Calculations on Fe13Ge3 (Pm-3m, #221) (uniaxial strain ∥ [111]: +3%) with DFT (PBEsol) yield a lattice constant a of 5.662 Å, a density of 8.644 g/cm³, a mean distance to the nearest neighbour of 2.422 Å, a shortest distance from Fe to its first shell of neighbours of 2.408 Å, a longest distance from Fe to its first shell of neighbours of 2.529 Å and a mean transverse strain of -0.594 %. When unstrained Fe13Ge3 (Pm-3m) is measured, a = 5.763 Å.
Calculations on LaMn2Si2N (Cmmm) with DFT (PBEsol) yield a lattice constant a of 5.583 Å, a lattice constant b of 5.590 Å, a lattice constant c of 5.326 Å, a density of 6.372 g/cm³, a mean distance to the nearest neighbour of 2.240 Å and a shortest distance from N to its first shell of neighbours of 1.975 Å.
With DFT (r2SCAN), we obtain for Ti8Ir (I4/mmm, #139) (under 12 GPa pressure) a lattice constant a of 9.595 Å, a lattice constant c of 2.978 Å, a density of 6.966 g/cm³ and a mean distance to the nearest neighbour of 2.668 Å.
With DFT (r2SCAN), we obtain for Al7P2As3Sb2 (Cm, #8) a lattice constant a of 29.13 Å, a lattice constant b of 4.072 Å, a lattice constant c of 5.747 Å, a density of 3.573 g/cm³, a mean distance to the nearest neighbour of 2.452 Å and a β of the conventional cell of 101.4 °.